tetragonal NaMgAs in P4/nmm, no. 129, temperature: 300 by PBEsol -> phonon contribution to the thermal conductivity along c at room temperature (Peierls–Boltzmann equation, GGA-PBEsol) 1.45 W/(m·K)